Calculated properties

According to PBE, rock-salt scandium monoantimonide (-2% uniaxial strain along [001]) has a density of electronic states g(E) within roughly 0.2 eV on either side of the Fermi level of 0.181 states/eV per atom and a Fermi-surface average of vF of 7.120 10⁵ m/s.
According to PBE, tetragonal K2MgCrF6 (I4/mmm, no. 139) (at 2.5 GPa) has a maximum local spin moment of 3.671 Bohr magnetons.